Cd4Zn2Se5Te [Cm]
functional: PBEsol
directional harmonic mean hole mass ⟨1/mh*⟩⁻¹: 0.178 m₀

CsZnAs [C2/m]
functional: LDA+U
remark: doubtful
directional harmonic mean hole mass ⟨1/mh*⟩⁻¹: 0.300 m₀